Computed values

At the optB88-vdW level, an atomically thin sheet of Mo₂ReS₄Se₂ (Cm, monoclinic) (1 ML) shows a WF of 4.2 eV. At the HSE06 level, the ZrTiPd₂ (110) surface (P4/mmm, tetragonal) (film 8.7 angstroms in thickness) shows a WF of 3.8 eV. According to BEEF-vdW, the (110) surface of ZrRuNiIn (F-43m) (4.5 Å film) has a WF of 4.2 eV. At the r2SCAN level, the (10-11) surface of Fe2CoNi2 (R-3m) (4.3 Å film) shows a WF of 4.6 eV. According to HSE06, the Zr₂TiIr₂In₃ (010) surface (Amm2, orthorhombic) (film 12.9 angstroms in thickness) has a WF of 3.9 eV. According to r2SCAN, the CaInF₆ (001) surface (Fm3̄m, cubic) (film 17.2 angstroms in thickness) has a WF of 10.1 eV. According to HSE06, the (11-20) surface of Ni5Cu (P-6m2) (3.7 Å film) (remark: doubtful: the cells may be in different spin or electronic states, so their differences needn't come from the stated change) has a WF of 4.3 eV. At the PBEsol level, a thin film exposing the (111) face of YbSn₃ (ca. 11 Å thick, outermost tin exchanged for lead) shows a WF of 3.7 eV. According to r2SCAN, the C14 Laves phase ScTc₂ (101̄0) surface (film 9.0 angstroms in thickness) has a WF of 3.6 eV. At the PBEsol level, the Ta₂InSe₂S₂ (100) surface (Imm2, orthorhombic) (film 6.8 angstroms in thickness) (remark: doubtful) shows a WF of 4.4 eV. According to r²SCAN+rVV10, a sheet of Fe2Te (P-3m1) (2 layers) (remark: doubtful) has a WF of 4.1 eV. According to PBEsol+D3(BJ), the SnGe₄C (100) surface (I4̄m2, tetragonal) (5.7 Å slab, dangling bonds saturated with H) has a WF of 3.9 eV.